Computed values

compound	symmetry	system	theory	result	measured
ZnBe2Se3	P3m1, No. 156	temperature: 300, grain: 20	r²SCAN+rVV10	lattice thermal conductivity in its best direction at 300 K by the Boltzmann equation in r2SCAN 28.70 W/(m K); mean lattice thermal conductivity with one isotope of each element at 300 K by the Boltzmann equation in r2SCAN 28.19 W/(m K); share of the heat-carrying phonons' scattering that is by four-phonon collisions at 300 K by the Boltzmann equation in r2SCAN 8.6 %; free path beyond which half of the heat is carried at 300 K by the Boltzmann equation in r2SCAN 99.3 nm; lattice thermal conductivity along a at 300 K by the Boltzmann equation in r2SCAN 28.70 W/(m K); lattice thermal conductivity along b at 300 K by the Boltzmann equation in r2SCAN 28.70 W/(m K)	-
YZr2N3	P4/nmm, No. 129	(110) surface plane	r2SCAN	surface energy 1.29 J/m2	-
Pt2WO4	C2/c, No. 15	-	r2SCAN	resistivity at 300 K of a square wire 8 nm wide in r2SCAN 13.5 μΩ cm	-
Th3P4-type Th3As4	-	temperature: 300, grain: 20	Boltzmann equation in r²SCAN	mean lattice thermal conductivity at 300 K by the Boltzmann equation in r2SCAN 3.26 W/(m K); lattice thermal conductivity in its worst direction at 300 K by the Boltzmann equation in r2SCAN 3.26 W/(m K); ratio of the best direction's lattice thermal conductivity to the worst's at 300 K by the Boltzmann equation in r2SCAN 1.00; mean width of the phonons, as a share of their frequency, at 300 K by the Boltzmann equation in r2SCAN 0.73 %; share of the lattice thermal conductivity that is tunnelling between modes at 300 K by the Boltzmann equation in r2SCAN 3.94 %; mean lattice thermal conductivity in grains of 20 nm at 300 K by the Boltzmann equation in r2SCAN 1.39 W/(m K)	thermal conductivity = 5.44 W/(m K)